LaSi2TaO8 (I-4m2) by PBEsol -> elastic constant C33 452.2 GPa, elastic constant C44 59.69 GPa, Poisson's ratio (Hill average) 0.336, longitudinal speed of sound in a polycrystal 6.978 km/s, transverse speed of sound in a polycrystal 3.469 km/s, elastic Debye temperature 509.9 K